Simulation summary

DFT (PBEsol) gives Hf<sub>2</sub>Nb<sub>2</sub>CN<sub>3</sub> in Cmmm a ΔH<sub>f</sub> of -1.4 eV/atom. DFT (PBEsol) predicts that TiAgZnAl in F-43m has a calculated band-gap energy of 0.0 eV. HSEsol gives In<sub>4</sub>NAs<sub>3</sub> in P3m1 a volume of 24 Å^3/atom. DFT (PBEsol) predicts that Cu2ZnHfS4 in I-42m (+0.8% biaxial strain in the (001) plane) has a volume of 19 Å^3/atom.